{"compound": "Be2Si5N8", "space_group": "Pmn21, #31", "method": "DFT-r2SCAN", "volume [Å³/atom]": 9.2}
{"compound": "ScZr2", "space_group": "Immm", "method": "DFT-r2SCAN", "volume [Å³/atom]": 23.6}
{"compound": "Pa2AlGe5", "space_group": "P4/mmm, #123", "method": "DFT-r2SCAN", "volume [Å³/atom]": 19.3}
{"compound": "Gd2BiO2", "space_group": "I4/mmm", "method": "DFT-r2SCAN", "volume [Å³/atom]": 20.8}